| Compound | Case | Theory | Smallest-magnitude principal value of the ¹⁷O hyperfine tensor [MHz] | ¹⁷O HFC principal value A<sub>ii</sub> (second largest in magnitude) [MHz] | ¹⁷O principal hyperfine coupling constant (largest in magnitude) [MHz] | Core correction A<sub>1c</sub> to the ¹⁷O Fermi-contact hyperfine coupling [MHz] |
|---|---|---|---|---|---|---|
| baddeleyite-type HfO<sub>2</sub> | (Ta<sub>Hf</sub> + Zr<sub>Hf</sub>) complex, charge -1, spin 1, about C1 symmetry, nucleus: O with 3 Hf at 2.12 to 2.24 Å and 1 Ta at 2.20 Å, 2.2 Å from the atom with the most spin | HSE06 | 2.16 | -4.27 | 5.22 | 1.06 |